Calculated properties

With GGA-PBEsol, we obtain for Cs$_2$La$_2$TeSe$_3$ in P3m1, no. 156 an electron effective mass of 0.56 electron masses.
Calculations on the Ru-Ag-Co compound Ru$_3$Ag$_2$Co$_2$ in C2/m, no. 12 with MACE-MPA-0 (machine-learned potential) (remark: without LO-TO splitting) yield a highest zone-center phonon of 210 cm⁻¹.